DFT results

We ran HSE06@PBE on ordered Si0.5Ge0.5O2 in Cmmm, No. 65 and found that its calculated minimum direct band gap is 4.630 eV.
We ran HSE06 on Li5PS4Cl2 in Amm2 (+0.75% uniaxial strain along [010]) and found that its calculated minimum direct band gap is 4.069 eV.